Simulation summary

The reaction Mo(CO)6 → MoC6O6(CH3)* (in which the surface's Si-C bond parts, with what it took from the surface in brackets) on amorphous SiO2 slab bearing 4.1 surface Si-CH3 groups per nm² (1.45 nm² periodic slab model) was studied in rev-vdW-DF2//r²SCAN+rVV10 (remark: not checked against measurements; may include the release of crowding strain; one patch of a glass that a learned potential made; the slab may have a lower form), where its reaction energy before product desorption, relative to the separated reactants equals 0.14 eV.